Ag2CuAl4 (R3m), tin atom occupying an aluminum lattice site (next to 3 Ag, 6 Al and 3 Cu), 1 out of 16 by MACE-MPA-0 (machine-learned potential) → ΔE_sub 0.56 eV
Mg2YPt9 (P4/mmm), Ag substituting for Mg, 1 in 4 by r²SCAN+SOC → density of states N(E) averaged over approximately EF ± 0.4 eV 0.774 states/eV per atom
ZrU3S4Se4 (Pm) by HSE12s → magnetic moment 0.50 μ_B/atom
ZrPd4Zn5 (P4/mmm) by MACE-MPA-0 (machine-learned potential) (remark: without LO-TO splitting) → highest optical phonon frequency at Γ 169 1/cm